Calculated properties

LiMnO2 [Fddd], neutral O interstitial, 32-atom cell, from the pure elements
functional: r²SCAN
formation energy: 2.10 eV